{"formula": "a-SiO2 slab with 4.1 surface OH per nm²", "case": "MoO2Cl2 adsorbed on a full inhibitor layer of trimethoxy(propyl)silane (bound by Si(nPr)(OMe)3 + H* → SiC5H13O2* + CH4O; 2.8 per nm²), less one molecule per cell,, in-plane cell area 1.45 nm², pressure of the gas 10 Pa", "xc": "transition-state theory on rev-vdW-DF2//r2SCAN+rVV10", "remark": "not checked against measurements; one patch of a glass that a learned potential made; the slab has a lower form; with estimated vibrations", "log10 of the fractional coverage of physisorbed or chemisorbed intact molecules in equilibrium with the gas at 400 °C, not counting reactions": -8.5}
{"formula": "clean W(110)", "case": "bis(ethylbenzene)molybdenum adsorbed on a full inhibitor layer of bis(dimethylamino)dimethylsilane (bound by SiMe2(NMe2)2 → SiC4H12N* + C2H6N*; 1.3 per nm²), less one molecule per cell,, in-plane cell area 1.48 nm², pressure of the gas 10 Pa", "xc": "transition-state theory on optB88-vdW//r2SCAN+rVV10", "remark": "not checked against measurements; a structure isn't fully relaxed; crowded by its periodic images; with estimated vibrations", "log10 of the fractional coverage of physisorbed or chemisorbed intact molecules in equilibrium with the gas at 250 °C, not counting reactions": 0.0}
{"formula": "bare Ru(0001)", "case": "(2,4-dimethylpentadienyl)(ethylcyclopentadienyl)ruthenium adsorbed on a full inhibitor layer of trimethoxy(propyl)silane (bound by Si(nPr)(OMe)3 → SiC6H15O3* + ½ H2; 1.9 per nm²), 1.57 nm² cell, gas at 10 Pa", "xc": "transition-state theory on rev-vdW-DF2//r2SCAN+rVV10", "remark": "not checked against measurements; with estimated vibrations", "log10 of the fractional coverage of physisorbed or chemisorbed intact molecules in equilibrium with the gas at 250 °C, not counting reactions": -9.8}
{"formula": "O-terminated TiN(111) with 1 ML O on the sites of the next N layer and H on 1/3 of the O atoms", "case": "bis(cyclopentadienyl)dimethylhafnium adsorbed, in-plane cell area 0.93 nm², pressure of the gas 10 Pa", "xc": "transition-state theory on r2SCAN+rVV10", "remark": "not checked against measurements", "log10 of the fractional coverage of physisorbed or chemisorbed intact molecules in equilibrium with the gas at 250 °C, not counting reactions": -5.4}
{"formula": "amorphous Si3N4 with 4.3 NH2 and 4.3 NH per 100 Å² of surface", "case": "HfCl4 adsorbed on a full inhibitor layer of butanoic acid (bound by nPrCOOH + NH2* → C4H7O2* + NH3; 4.3 per nm²), less one molecule per cell,, in-plane cell area 1.16 nm², pressure of the gas 10 Pa", "xc": "transition-state theory on optB88-vdW//r2SCAN+rVV10", "remark": "not checked against measurements; one patch of a glass that a learned potential made; the slab has a lower form; with estimated vibrations", "log10 of the fractional coverage of physisorbed or chemisorbed intact molecules in equilibrium with the gas at 250 °C, not counting reactions": -0.1}
{"formula": "a-Al2O3 slab with 7.2 surface OH per nm²", "case": "MoO2Cl2 adsorbed on a full inhibitor layer of trichloro(propyl)silane (bound by Si(nPr)Cl3 + H* → SiC3H7Cl2* + HCl; 2.7 per nm²), in-plane cell area 1.11 nm², pressure of the gas 10 Pa", "xc": "transition-state theory on rev-vdW-DF2//r2SCAN+rVV10", "remark": "not checked against measurements; one patch of a glass that a learned potential made; the slab has a lower form; with estimated vibrations", "log10 of the fractional coverage of physisorbed or chemisorbed intact molecules in equilibrium with the gas at 400 °C, not counting reactions": -8.7}
{"formula": "clean Cu(111)", "case": "tetrakis(dimethylamido)hafnium adsorbed on a full inhibitor layer of hexanethiol (bound by HexSH → C6H13S* + ½ H2; 6.1 per nm²), less one molecule per cell,, in-plane cell area 1.48 nm², pressure of the gas 10 Pa", "xc": "transition-state theory on optB88-vdW//r2SCAN+rVV10", "remark": "not checked against measurements; with estimated vibrations", "log10 of the fractional coverage of physisorbed or chemisorbed intact molecules in equilibrium with the gas at 250 °C, not counting reactions": -8.2}